monoclinic HfO2 in P21/c, La_Hf–N_O, charge -1, spin 1/2, on the O site with 4 Hf at a mean 2.20 Å, about C1 symmetry, nucleus: O with 4 Hf at 2.11 to 2.32 Å, 2.58 Å from the atom with the most spin / HSE06 hybrid DFT (remark: this charge is never the stable one) / smallest-magnitude principal value of the ¹⁷O hyperfine tensor: -9.27 MHz / ¹⁷O principal hyperfine coupling constant (middle by magnitude): -9.40 MHz / largest-magnitude principal value of the ¹⁷O hyperfine tensor: -26.2 MHz / core-polarization contribution to the ¹⁷O isotropic hyperfine coupling constant: 4.30 MHz
alpha-Al2O3 in R-3c, Pd on Al's site, charge -1, spin 1, about C3 symmetry, nucleus: O with 4 Al at 1.82 to 2.01 Å, 4.22 Å from the atom with the most spin, mean of 3 alike / HSE06 hybrid DFT / smallest-magnitude principal value of the ¹⁷O hyperfine tensor: -1.53 MHz / ¹⁷O principal hyperfine coupling constant (middle by magnitude): -1.60 MHz / largest-magnitude principal value of the ¹⁷O hyperfine tensor: -2.97 MHz / core-polarization contribution to the ¹⁷O isotropic hyperfine coupling constant: 0.27 MHz